Calculated properties

bare Pd(111), Al atom (in C2H5Al; bonded to C, and to 3 Pd of the surface) of reacted AlEt3 (split into C2H5Al (on Pd) and 2 × C2H5 (on Pd)), coverage 0.95 per nm² by r²SCAN+rVV10 (remark: other products may be lower) => aluminum–carbon bond length 1.96 angstrom, minimum Al–Pd bond distance to the substrate 2.36 angstrom, distance from Al to the farthest surface Pd atom bonded to it 2.41 angstrom, height h above the top non-H atom of the adsorbate-free slab 1.8 angstrom